{"formula": "Ni7LuCa2P3", "sg": "I-4m2", "xc": "r²SCAN", "remark": "without LO-TO splitting", "top optical phonon [cm⁻¹]": 406}